Task: estimate the DFT (r2SCAN) result for Hf2 In1 N1 Zr1 (space group P4/mmm).
Answer: density of electronic states at εF 0.42 per eV per atom

Task: estimate the DFT (r2SCAN) result for Al1 Ru4 Sc3 (space group Pmmm).
Answer: density of electronic states at εF 0.79 per eV per atom

Task: estimate the DFT (r2SCAN) result for D019 YMg₃.
Answer: density of electronic states at εF 0.77 per eV per atom

Task: estimate the DFT (r2SCAN) result for Pd5 Sb3 Sr1 (space group Cmcm).
Answer: density of electronic states at εF 0.40 per eV per atom